Calculated properties

We ran r2SCAN+rVV10 on tetragonal SmAuBi2 (P4/nmm) and found that its absorption of a small sphere in water (400 to 700 nm) is 13 μm²/μm³ and its absorption of a small sphere in water (700 to 1350 nm) is 3.8 μm²/μm³.
When Ba2CuCl6 (P21/c) is calculated with r2SCAN+U+rVV10, the mean Bader charge (Ba) is 1.62 e, the mean Bader charge (Cu) is 1.01 e and the mean Bader charge (Cl) is -0.71 e.
We ran DFT-r2SCAN on monoclinic Ca2MnSi2 (C2/m) and found that its states at the Fermi level per eV per atom of its element (Ca 3d) is 0.23, its states at the Fermi level per eV per atom of its element (Mn 3d) is 0.45 and its states at the Fermi level per eV per atom of its element (Si 3p) is 0.13.
When trigonal ordered MnTe0.5Se1.5 (P-3m1) is calculated with r2SCAN+rVV10, the states at the Fermi level is 0.35 per eV per atom.
When monoclinic K2MnI2Cl2 (C2/m) is calculated with DFT-HSE06, the calculated band gap is 4.53 eV.
We ran r2SCAN+rVV10 on trigonal CsScSnI6 (P312) and found that its mean Bader basin volume (Cs) is 41.0 Å³, its mean Bader basin volume (Sc) is 11.5 Å³, its mean Bader basin volume (Sn) is 24.8 Å³ and its mean Bader basin volume (I) is 53.0 Å³.
We ran r2SCAN+U+rVV10 on monoclinic CuPtCl5 (C2/c) and found that its sunlight absorbed by an opaque piece is 74 %, its daylight through a 10 nm film is 54 %, its width of hyperbolic range is 0.00 eV and its mean interband ε2 from 800 to 2500 nm is 4.6.
When cubic Mo3Zn3N (Fd-3m) is calculated with DFT-r2SCAN, the bulk modulus is 233 GPa.